triclinic Ba3Al3N5 in P-1; r²SCAN+rVV10; density: 5.29 g/cm³; decomposition energy (negative if stable): 40 meV per atom; cohesive energy: 5.05 eV per atom
orthorhombic Bi2SeS2 in Pnma; HSE06; theoretical energy gap: 1.61 eV
rhombohedral Li8TaNb7O24 in R3; HSE06; theoretical energy gap: 5.15 eV
triclinic CsHg4Ga5Se12 in P1; r²SCAN+rVV10; density: 6.27 g/cm³; decomposition energy (negative if stable): -8 meV per atom; cohesive energy: 2.97 eV per atom
rhombohedral Zn2GeO4 in R-3, (11-20) surface plane; r2SCAN; γ_surf: 1.04 J/m2
rhombohedral Sc8C3N in R-3m; r2SCAN; E_f: -0.80 eV per atom
tetragonal Sc2Ni2In in P4/mbm, (100) surface plane, no spin; r2SCAN; E_vac − E_F: 3.37 eV
BaZnBiSb in I4/mmm; r²SCAN+rVV10, for its lowest face; surface energy γ: 0.58 J/m2; work function: 3.46 eV
Mn2Pt5Ga in Pbam, (201) surface; r2SCAN; E_vac − E_F: 5.02 eV
cubic Cu2MnSn in Fm-3m, (100) surface plane; r2SCAN; E_vac − E_F: 4.31 eV
MnFe3Al4 in P4/mmm; r2SCAN; density: 5.27 g/cm³; decomposition energy (negative if stable): 6 meV per atom; cohesive energy: 4.21 eV per atom; electronic DOS g(E_F): 0.40 per eV per atom
tetragonal CuAuSn in I4/mmm; r2SCAN; B_0: 104 GPa
triclinic CsSb2S4 in P-1; r²SCAN+rVV10; density: 4.25 g/cm³; decomposition energy (negative if stable): -13 meV per atom; cohesive energy: 3.32 eV per atom
orthorhombic TbY2Pd in Pnma, (021) surface plane; r2SCAN; E_vac − E_F: 3.21 eV
trigonal MgCd4Se5 in P3m1; r2SCAN; density: 5.09 g/cm³; decomposition energy (negative if stable): 2 meV per atom; cohesive energy: 2.77 eV per atom
orthorhombic Sr3Ag2Sn3 in Cmcm; r²SCAN+rVV10; V/N: 28.7 A^3/atom
Pt2Mo-type MoNi2, (110) surface plane; RPBE; RPBE ΔE_ads(*H): -0.56 eV; *CH3 adsorption energy ΔE from RPBE: 0.57 eV; E_ads(H) − E_ads(CH3) (RPBE): -1.13 eV
orthorhombic ReOs in Pmma, (100) surface plane; r2SCAN; E_vac − E_F: 4.99 eV
LaAg5Cd7 in Imm2; r2SCAN; magnetization M: 0.00 μ_B/atom
Mg16Sn8Ge8AsP31 in P1; r²SCANh; theoretical energy gap: 2.34 eV
Ta3AlC2 MAX phase, interstitial phosphorus; r2SCAN; binding energy of an extra phosphorus atom to the host lattice: -2.73 eV; change in cell volume induced by one extra phosphorus atom: 16.2 Å³; P-induced change in net cell magnetic moment (one atom added): 0.00 μB
tetragonal Mg16Sn15GeP32 in I-4; r²SCANh; theoretical energy gap: 2.29 eV
rhombohedral Mg2MnWO6 in R3; r²SCAN+rVV10; largest atomic magnetic moment: 3.97 μB; μ_0M_s: 0.00 T; magnetic energy difference ΔE = E_other − E_FM (lowest-energy other order): -14 meV per magnetic atom
Ti2Sn3 in Cmce; r2SCAN; elongation of the equilibrium crystal habit: 1.02; particle flatness (Wulff model): 1.187; fraction of the Wulff shape covered by the predominant {hkl} family: 27 %; Wulff-shape surface energy Σγ_hkl A_hkl/ΣA_hkl: 1.11 J/m2; formation energy of a 5 nm nanoparticle: -0.120 eV per atom; sphericity of the equilibrium crystal shape: 0.95